Calculated properties

| crystal | space group | method | result |
|---|---|---|---|
| triclinic C30H30Gd2N2O16 | P-1 | r2SCAN+rVV10 | absolute value of the nuclear quadrupole coupling constant of gadolinium 159 MHz; highest pure quadrupole resonance frequency of gadolinium 90.7 MHz |
| tetragonal Zr3Pd2 | P4/mbm | r2SCAN meta-GGA | mean atoms-in-molecules (AIM) basin volume for Zr 17.0 Å3; mean atoms-in-molecules (AIM) basin volume for Pd 24.0 Å3 |